DFT results

With DFT-r2SCAN, we obtain for the Gd-Ni compound GdNi (space group Cmcm) an average volume of gadolinium atoms by Bader partitioning of 19.4 Å^3 and an average volume of nickel atoms by Bader partitioning of 21.3 Å^3. With DFT-r2SCAN, we obtain for the V-Sn compound VSn2 (space group Fddd) a volume-normalized absorption cross section of a small nanosphere in water (400–700 nm) of 9.5 μm²/μm³ and a volume-normalized absorption cross section of a small nanosphere in water (700–1350 nm) of 3.9 μm²/μm³. Calculations on the Zr-Rh compound ZrRh (space group Cmcm) with DFT-r2SCAN yield a bare intraband plasma frequency ħω_p of 4.49 eV, a minimum unscreened plasma energy over polarizations of 3.43 eV, a lowest plasmon excitation energy of 10.26 eV, an opaque-surface solar absorptance α_sol of 43 %, a T_lum (film thickness 10 nm) of 21 % and a hyperbolic bandwidth of 0.00 eV. Calculations on the Ba-Ca-Mg compound Ba3CaMg4 (space group P4/mmm) with DFT-r2SCAN yield a main component V_zz of the EFG tensor at Ca of 1.32 ×10²¹ V/m², a quadrupole asymmetry parameter for calcium of 0.00, a Ca NQCC (absolute value) of 1.30 MHz and a highest Ca NQR frequency of 0.278 MHz.